SevenNet-0 (machine-learned potential) gives Ga₁₀InAlP₈As₄ (Cm, No. 8) a shear modulus (Hill average) of 29.30 GPa, a Young's modulus (Hill average) of 77.01 GPa, a highest zone-centre vibration of the computed cell of 386.0 cm⁻¹, an energy of mixing from InGa5P4As2 and AlGa5P4As2 in the P3m1 structure of -2.131 meV/atom, a Poisson's ratio (Hill average) of 0.314 and a Vickers hardness (empirical estimate) of 4.425 GPa.

PET-OMat-S (machine-learned potential) gives Ti₅Zr₃Si₈ (Pm, No. 6) a shear modulus (Hill average) of 88.06 GPa, a Young's modulus (Hill average) of 218.6 GPa and a Poisson's ratio (Hill average) of 0.241.

PBEsol predicts that Hg₃MgS₃Se (R3m, No. 160) has a shear modulus (Hill average) of 15.39 GPa, a Young's modulus (Hill average) of 42.33 GPa, an elastic constant C11 of 83.13 GPa, an elastic constant C12 of 46.80 GPa, an elastic constant C13 of 40.34 GPa and an elastic constant C33 of 86.48 GPa.

HSE06 predicts that YbHBr (P4/nmm) has a shear modulus (Hill average) of 10.93 GPa, a Young's modulus (Hill average) of 25.74 GPa, an elastic constant C11 of 75.90 GPa, an elastic constant C12 of 8.69 GPa, an elastic constant C13 of 4.87 GPa and an elastic constant C33 of 5.06 GPa.

SevenNet-0 (machine-learned potential) gives Zr₃Hf₄C₂N₅ (I4mm, No. 107) a shear modulus (Hill average) of 115.4 GPa, a Young's modulus (Hill average) of 300.3 GPa, an elastic constant C11 of 395.9 GPa, an elastic constant C12 of 212.6 GPa, an elastic constant C13 of 141.7 GPa and an elastic constant C33 of 480.9 GPa.

PET-OMAD-S (machine-learned potential) predicts that Y₃Mg₂Ca (P4/mmm, No. 123) has a shear modulus (Hill average) of 18.39 GPa, a Young's modulus (Hill average) of 46.37 GPa, an elastic constant C11 of 49.78 GPa, an elastic constant C12 of 20.84 GPa, an elastic constant C13 of 27.83 GPa and an elastic constant C33 of 38.91 GPa.

MACE-MPA-0 (machine-learned potential) gives Ru₄CaGe₆ (I-42m, No. 121) a shear modulus (Hill average) of 57.22 GPa, a Young's modulus (Hill average) of 149.1 GPa, an elastic constant C11 of 196.7 GPa, an elastic constant C12 of 61.68 GPa, an elastic constant C13 of 102.7 GPa and an elastic constant C33 of 221.4 GPa.

SevenNet-l3i5 (machine-learned potential) gives Sc₂AsPO₈ (Amm2, No. 38) a shear modulus (Hill average) of 48.85 GPa, a Young's modulus (Hill average) of 121.7 GPa, a highest zone-centre vibration of the computed cell of 1052 cm⁻¹, an energy of mixing from ScPO4 and ScAsO4 in the Cmcm structure of 6.216 meV/atom, a Poisson's ratio (Hill average) of 0.245 and a longitudinal speed of sound in a polycrystal of 6.428 km/s.